| crystal | space group | system | functional | remark | result |
|---|---|---|---|---|---|
| HfSiC2 | P3m1 | - | PET-OMat-S (machine-learned potential) | - | lowest q = 0 optical phonon frequency ν_opt (minus sign if imaginary) 14.44 cm-1 |
| FePt5Zn4 | P4/mmm | - | MACE-MPA-0 (machine-learned potential) | - | lowest q = 0 optical phonon frequency ν_opt (minus sign if imaginary) 39.38 cm-1 |
| Hg3ZnSe4 | Amm2 | - | LDA | - | lowest q = 0 optical phonon frequency ν_opt (minus sign if imaginary) 16.29 cm-1 |
| KUF6 | R-3 | - | SevenNet-0 (machine-learned potential) | - | lowest q = 0 optical phonon frequency ν_opt (minus sign if imaginary) 49.83 cm-1 |
| RbScTe2 | R-3m | - | PET-OMat-S (machine-learned potential) | - | lowest q = 0 optical phonon frequency ν_opt (minus sign if imaginary) 62.25 cm-1 |
| C6F4Cl2 | P2_1/c | - | r²SCAN+D3(BJ)-ATM | - | lowest q = 0 optical phonon frequency ν_opt (minus sign if imaginary) 21.96 cm-1; average high-frequency dielectric constant 2.437; long-wavelength index of refraction (isotropic average) 1.561 |
| Ti2Nb2CoAl7 | Imm2 | - | SevenNet-l3i5 (machine-learned potential) | - | lowest q = 0 optical phonon frequency ν_opt (minus sign if imaginary) 76.61 cm-1 |
| Cu2AuInTiSe4 | P-42m | - | PET-OMat-S (machine-learned potential) | - | lowest q = 0 optical phonon frequency ν_opt (minus sign if imaginary) 29.14 cm-1 |
| MoNi3 | P6_3/mmc | - | HSE06 | - | lowest q = 0 optical phonon frequency ν_opt (minus sign if imaginary) 130.6 cm-1 |
| americium(III) oxybromide (AmOBr) | - | two-dimensional crystal | r²SCAN | doubtful | lowest q = 0 optical phonon frequency ν_opt (minus sign if imaginary) 63.51 cm-1 |
| CoNi2Ga | P4/mmm | (001) plane strained biaxially by -1% | HSE06 | - | lowest q = 0 optical phonon frequency ν_opt (minus sign if imaginary) 177.4 cm-1 |
| Y4SiO8 | C2/m | - | MACE-MPA-0 (machine-learned potential) | - | lowest q = 0 optical phonon frequency ν_opt (minus sign if imaginary) -416.3 cm-1 |
| NiPbH6 | R-3m | - | optB88-vdW | - | lowest q = 0 optical phonon frequency ν_opt (minus sign if imaginary) 20.36 cm-1 |
| Pb3Mg2Se2Te3 | Immm | - | MACE-MPA-0 (machine-learned potential) | - | lowest q = 0 optical phonon frequency ν_opt (minus sign if imaginary) -143.2 cm-1 |
| CsRbBa2P2 | P-4m2 | - | AM05 | - | lowest q = 0 optical phonon frequency ν_opt (minus sign if imaginary) 38.29 cm-1 |
| SmAlH6 | R-3m | - | PET-OMat-S (machine-learned potential) | - | lowest q = 0 optical phonon frequency ν_opt (minus sign if imaginary) -153.2 cm-1 |